the aqueous cleavage of the Si-O bond of Si(OSiH3)(OH)2-OH (a cluster model of SiO2) by HF2⁻ (3 further explicit waters, etchant at 1 mol/L, associative path) was studied in PBE0-D3(BJ)/SMD//B3LYP-D4 (remark: this method missed its lab check), where its ΔG of the reactant complex vs. separated reactants (25 °C) equals 1.1 kJ/mol, its G_rel of the Si–F bond-forming, H-transfer transition state TS1 (25 °C, zero at separated reactants) equals 49.2 kJ/mol, its free energy of intermediate 1 (adduct) at 25 °C with respect to the separated reactants equals 32.3 kJ/mol, its ΔG‡ of TS2 (2 H transfers) measured from the separated reactants at 25 °C equals 38.5 kJ/mol, its Gibbs free energy of the second intermediate (adduct) relative to the separated reactants at 25 °C equals 30.1 kJ/mol and its ΔG(separated reactants → Si-O cleavage TS3) at 25 °C equals 34.5 kJ/mol.

Within harmonic transition-state theory on optB88-vdW//rev-vdW-DF2, the reaction Ti(N(CH3)2)2(Cp)* → Ti(N(CH3)2)2* + (Cp)* on Si-terminated C54-TiSi2(111) (remark: the same calculation in rev-vdW-DF2 missed its lab check on barriers; the surface itself rearranges; the barrier may be too low, as DFT didn't follow the whole path; DFT didn't follow the whole path) is found to have a log10 of the reverse rate coefficient in s⁻¹ per surface site at 300 °C, for unit coverages of the reacting species of 4.9.

vacancy-compensated Mg-doped HfO₂ in the antipolar Pbca structure, 3.12% Mg on cation sites, 1.56% V_O on O sites (zero external stress, random alloy modelled by one Hf₃₁MgO₆₃ SQS) was studied in r²SCAN (remark: not checked against measurements), where its total energy relative to the ferroelectric orthorhombic phase (Pca21) equals -12.8 meV per formula unit.

An ordered monolayer of the carboxylic acid C19H38O2 (R-COOH → RCOO* + ½ H2, R = octadecyl) on bare (110)-oriented tungsten surface (surface density 3.54 molecules per nm², 1 in each cell) was studied in BEEF-vdW on rev-vdW-DF2 geometries (remark: this kind of calculation missed its lab check; such changes were mostly too negative; a carboxylate has bent over, and binds through its carbon too), where its change in work function after coating (Δφ) equals -0.99 eV.

A surface O atom (bonded to Ru, and to Si of the adsorbate; 0.8 Å above the adsorbate-free surface's top heavy atom) beside reacted SiH2(NMe2)2 (split into C4H12N2Si (on O and Ru) and 2 × H (on Ru)) on (2×2)-O/Ru(0001) (0.25 ML, hcp hollow) (surface concentration Γ = 0.99 nm⁻²) was studied in PBEsol ΔSCF on r²SCAN+rVV10 geometries (remark: its lab check passed, but had no case like this; other products may be lower), where its binding energy of the O 1s photoemission line (zero at the Fermi level, calibrated using one measured line) equals 529.51 eV.

Within r²SCAN + spin-orbit coupling, ZrSi2-type LuGe₂ (remark: not checked against measurements) is found to have a ballistic-limit conductance per cross-sectional area, current crossing the (001) plane of 0.713 ×10¹⁵ S/m², a ballistic-limit conductance per cross-sectional area, current crossing the (100) plane of 0.607 ×10¹⁵ S/m², a ballistic-limit conductance per cross-sectional area, current crossing the (010) plane of 0.385 ×10¹⁵ S/m², a ballistic-limit conductance per cross-sectional area, current crossing the (110) plane of 0.600 ×10¹⁵ S/m², a ballistic-limit conductance per cross-sectional area, current crossing the (101) plane of 0.637 ×10¹⁵ S/m² and a ballistic-limit conductance per cross-sectional area, current crossing the (011) plane of 0.702 ×10¹⁵ S/m².

the gas-phase ion-pair formation e⁻ + SiMe3(NCO) → SiMe2(NCO)⁺ + CH3⁻ + e⁻ was studied in B2GP-PLYP-D3(BJ)//ωB97X-D3(BJ) (remark: not checked against measurements), where its Eth (thermochemical, 0 K) equals 10.42 eV.

Within ωB97M-V//ωB97X-D3(BJ), elimination of a neutral I atom from gaseous NOI⁻ (a loosely bound anionic complex) to form NO⁻ (remark: not checked against measurements) is found to have a D(0 K) of 2.94 eV.

An O atom (bonded to 3 In, 1 Ga and 1 Zn; to 3 In and 1 Ga without the defect; 2.79 Å from the defect) at an O vacancy (charge 0; the missing O was bonded to 1 In and 3 Zn; nearest metals Zn at 1.6 Å, In at 1.7 Å, Zn at 1.8 Å, Zn at 2.8 Å and Zn at 3.3 Å) in amorphous InGaZnO4 was studied in r²SCAN (remark: not checked against measurements; a learned potential made the glass; includes a lasting rearrangement of the glass; with the core hole its sign may differ), where its initial-state O 1s core-level binding energy shift relative to the O average in the defect-free film equals -0.34 eV and its change in the atom's initial-state O 1s binding energy on introducing the defect equals -0.13 eV.

gaseous Y(MeCp)3 (name: tris(methylcyclopentadienyl)yttrium) was studied in ωB97X-D3(BJ), where its center-to-ligand d_min(Y–C) equals 2.634 Å, its longest Y–C distance from the central atom to a ligand equals 2.691 Å and its MeCp-Y-MeCp angle equals 120 degrees.

the aqueous cleavage of the Si-O bond of Si(OH)3-OPO(OH)2 (a cluster model of phosphosilicate glass) by F⁻ (microsolvated by 3 extra waters, 1 mol/L etchant, associative route) was studied in PBE0-D3(BJ)/SMD//B3LYP-D4 (remark: this method missed its lab check), where its Gibbs free energy barrier at 25 °C (largest rise from the reactants or any preceding minimum) equals 35.0 kJ/mol and its log10 k (Eyring, per bond, k in s⁻¹, 25 °C, 1 M etchant) equals 6.7.

the gas-phase dissociation Cu(acac)(N2) → Cu(N2) + acac (acac: acetylacetonato) was studied in ωB97M-V//ωB97X-D3(BJ) (remark: not checked against measurements; a ligand is only loosely held, with no true bond), where its bond dissociation energy at 0 K equals 4.06 eV.

Within r²SCAN+rVV10 with HSE06 band edges, As at the Se position in hexagonal cadmium selenide (chemical potentials referenced to the elemental phases) (remark: not checked against measurements) is found to have a formation energy with the Fermi level at midgap of 2.19 eV and a thermodynamically stable charge state at EF = E_VBM + Eg/2 of -1 e.

Within RPBE on rescaled r²SCAN geometries, the N-O pair (interstitial N and interstitial O) in CuAl2 in I4/mcm (θ phase structure, 96-site supercell, 4.93 Å apart, sharing no host neighbours, N beside 4 Al, O beside 4 Al) (remark: not checked against measurements) is found to have a pair binding energy (positive when binding is favorable) of -0.014 eV.

Within r²SCAN, an O atom (bonded to 2 In and 2 Zn; 2.75 Å from the defect) at an O vacancy holding one H (charge -1; as H on metal; the missing O was bonded to 3 In and 1 Zn; nearest metals In at 1.7 Å, Zn at 2.0 Å, Zn at 2.2 Å, Zn at 2.7 Å and Zn at 3.0 Å) in amorphous In-Zn oxide (In:Zn = 1:3) (remark: not checked against measurements; a learned potential made the glass; it may ionize in a larger cell; metals trap two of the electrons, and in HSE06 such forms are almost never as stable as charge +1; without the cell's charged background, about 0.2 eV higher per unit of positive charge; with the core hole its sign may differ) is found to have an initial-state O 1s core-level binding energy shift relative to the O average in the defect-free film of 0.28 eV and a change in the atom's initial-state O 1s binding energy on introducing the defect of 0.28 eV.

The reaction OH* + PhCOOH → C7H5O2* + H2O (PhCOOH = benzoic acid) on non-crystalline Al₂O₃ with 7.2 surface OH groups per square nanometer (1.11 nm² supercell) was studied in HSE06-D3(BJ)//r²SCAN+rVV10 (remark: r2SCAN+rVV10 missed its lab check on barriers; a lower path may exist; an unconfirmed saddle; includes a surface proton's move; one patch of a glass that a learned potential made; the slab has a lower form), where its energy barrier with respect to the adsorbed state equals 0.44 eV.

The band of the Si-O stretch of OH bonded to Si (mixed with the motion of the slab's own bonds; bend of OH bonded to Si; the lower in wavenumber of 2 such; one mode per cell) at the reacting site after the step O-H* + SiH3(NiPr2) → O-SiH3* + HNiPr2 on amorphous SiO2 with 4.1 OH per nm² (1.5 nm² cell) was studied in rev-vdW-DF2 (remark: such values missed their lab check in r2SCAN+rVV10; one small patch, and a learned potential made the glass; the product may have lower forms), where its harmonic frequency equals 911 cm⁻¹.

The reaction Si-CH3 + NH3 → Si-NH2 + CH4 of one molecule with one Si-CH3 bond in Si₂₇C₁₈O₄₅H₅₄ supercell representing low-k OSG (SiCOH) with 2 terminal methyls per 3 Si (single typical site prior to adsorption: bond length 1.84 Å, Si to be attacked with 3 O and 1 C neighbors, departing C with 3 H and 1 Si neighbors at 109°, 110° and 113° to the bond) was studied in r²SCAN+rVV10 (remark: the glass is a bond-switching model), where its partial charge of the attacked silicon from Bader analysis equals 3.16 e and its net Bader charge on the departing C equals -0.80 e.

Within ωB97M-V//ωB97X-D3(BJ), gaseous Ir(CO)3 (name: tricarbonyliridium) is found to have an E(cation//cation) − E(cation//neutral) of -0.39 eV and an E(anion, optimized) − E(anion, neutral geometry) of -0.64 eV.

An F atom (bonded to C; 1.7 Å above the adsorbate-free surface's top heavy atom; one of 3 alike) of intact adsorbed hexafluoroacetylacetone (enol) on (0001) surface of β-Si₃N₄ with NH₂ and NH coverages of 6.0 and 6.0 nm⁻² (surface concentration Γ = 0.67 nm⁻²) was studied in PBEsol ΔSCF on r²SCAN+rVV10 geometries (remark: its lab check passed, but had no case like this; at best metastable, as a reacted form is lower), where its fluorine 1s ionisation energy referred to the adsorbate-free surface's vacuum level after calibration against a single measured line equals 691.74 eV.

Ca-doped rock-salt MgO (8 Ca replacing Mg in 16 formula units) (single SQS cell clamped at its stress-free shape and volume, P1 space group, pseudocubic setting with a ≤ b ≤ c, one domain, T = 0 K) was studied in r²SCAN+rVV10 with PBEsol's Born charges and ε∞ (remark: this method missed its lab check; a very soft mode makes the permittivity uncertain along one axis; r2SCAN+rVV10 misses the rise in permittivity seen in real (Be,Mg)O films), where its minimum principal static relative permittivity equals 20.9, its middle eigenvalue of the static dielectric tensor equals 23.4 and its static dielectric constant κ along the highest-permittivity principal axis equals 37.3.

Within r²SCAN+rVV10, polar orthorhombic (Pca21) Hf0.5Zr0.5O2 with Ti on 6.25% of the cation sites ((111) film at +1% biaxial strain, one quasi-random Hf15Zr15Ti2O64 cell, uniform polarization reversal with oxygen crossing the cation planes, through Pbcm) is found to have a volume per cation site at the transition state of 33.01 Å³ and a theoretical band gap Eg (at the transition state) of 3.48 eV.

an isolated Al⁰–Si⁰ atom pair (positive sign corresponds to δ+ on Si, lowest electronic state obtained) was studied in scalar-relativistic r²SCAN, where its electric dipole moment μ(r = 1.5 Å) equals -1.13 D, its electric dipole moment μ(r = 1.6 Å) equals -1.33 D, its electric dipole moment μ(r = 1.8 Å) equals -1.61 D, its electric dipole moment μ(r = 2 Å) equals -0.87 D and its electric dipole moment μ(r = 2.2 Å) equals -1.03 D.

Within DD-r²SCAN, substitutional Na in C (carbon) in Fd3̄m (lowest-energy structure taken separately for each charge) (remark: the spin is unsure) is found to have a relaxation volume for q = +1, EF at the VBM of 10.5 Å³, a relaxation volume in charge state +1 with the Fermi level at the conduction band minimum of 11.3 Å³, a biaxial strain coefficient of the formation energy ((001) plane, tensile strain positive) in charge state +1, Fermi energy at the valence-band maximum of -547 meV/% and a formation energy strain slope, uniaxial tension ∥ [110], q = +1, EF − E_VBM = 0 of -271 meV/%.